First-principles data

crystal	space group	system	functional	result
TaAg₃Te₄	P-43m	temperature: 900, bands: hse06, carriers: electrons, doping: 19	r²SCAN's bands fitted to HSE06's (with spin-orbit coupling)	HSE06+SOC band gap of the bands used 1.75 eV
ZnCdO₂	P3m1	-	DFT (r2SCAN)	average volume per atom 12.8 Å³/atom
Bi₃LuSr₃	P2₁3	temperature: 600, bands: hse06, carriers: electrons, doping: 19	strained cells' stresses (r²SCAN+rVV10)	P-wave modulus M as provided to AMSET 66 GPa
LiRb₂Sb	P6₃/mmc	temperature: 600, bands: hse06, carriers: holes, doping: 19	phonons at Γ and the response to a field (r²SCAN+rVV10)	static dielectric constant used in AMSET 9.6; effective polar-mode energy Epo 17 meV
NbMo2Tc3	P-3m1	(11-21) surface	r²SCAN+rVV10	vacuum work function 4.13 eV
AlGe₂P	Pmm2	-	DFT (r2SCAN)	average volume per atom 21.7 Å³/atom
(NO)(PF6)	R3	-	r²SCAN+rVV10	average volume per atom 11.5 Å³/atom
ZnSb₂	Pbca	-	DFT (r2SCAN)	magnetic moment per atom 0.00 μ_B/atom